DFT-PBEsol predicts that orthorhombic GeSi2 in Imm2 has a lattice constant a of 3.907 Å, a lattice constant b of 11.70 Å, a lattice constant c of 5.511 Å, a density of 3.397 g/cm³, a mean distance to the nearest neighbour of 2.371 Å and a shortest distance from Si to its first shell of neighbours of 2.353 Å.

DFT (LDA) predicts that ZrNbTi2O8 in C222 has a largest spin moment on one atom of 0.001 μB.

EAM (force field) predicts that hcp Ag (-1.5% biaxial strain parallel to (0001)) has an energy relative to the unstrained cell of 5.047 meV/atom and a mean in-plane stress, positive in tension of -3.281 GPa.

DFT-PBE gives Lu4PN3 in Pm-3m (remark: doubtful) a shear modulus (Hill average) of 105.5 GPa, a Young's modulus (Hill average) of 252.0 GPa, an elastic constant C11 of 293.1 GPa, an elastic constant C12 of 59.44 GPa, an elastic constant C44 of 98.62 GPa and a Poisson's ratio (Hill average) of 0.194.

PBE+U predicts that CsPdCoF5 in Imma has a net magnetic moment of 0.00 μB per atom.

DFT-PBEsol predicts that tetragonal SrPbHf2O6 in P4/mmm (remark: doubtful) has a hole mass (harmonic mean over directions) of 1.537 m_e.

DFT-PBEsol gives Al8P3As5 in Pm (remark: doubtful) a mean electronic relative permittivity of 9.056 and a long-wavelength refractive index (mean over directions) of 3.009.

DFT-r2SCAN predicts that trigonal AlScO3 in P3m1 (pressurized to 4.5 GPa) has a lattice constant a of 3.111 Å, a lattice constant c of 6.361 Å, a density of 3.735 g/cm³ and a mean distance to the nearest neighbour of 1.874 Å. Experimentally, AlScO3 (perovskite, Pnma) at ambient pressure has a density of 4.28 g/cm³.

GLLB-SC predicts that a two-dimensional structure of Sb2Te3 (uniaxial ε = +1.6% along the shortest lattice translation) has a calculated smallest direct gap of 1.307 eV.

HSE06@PBE gives orthorhombic SrH4O3 in Pmc21 (+1.6% (100) biaxial strain, out-of-plane dimension fixed) a calculated band gap of 6.18 eV.

SevenNet-l3i5 (machine-learned potential) gives monoclinic ScCu2AlO4 in C2/m (+0.5% biaxial strain parallel to (001)) a volume of 11.7 Å³ per atom.

TPSS predicts that HfZrN2 in P-6m2 (remark: doubtful: it includes the strain energy of another functional's geometry) has a formation energy of -1.80 eV per atom.